DFT results

La2Si3N4O3 (space group P-421m), (100) facet, 3.9 Å thick film by DFT-PBEsol → VBM depth below vacuum 4.54 eV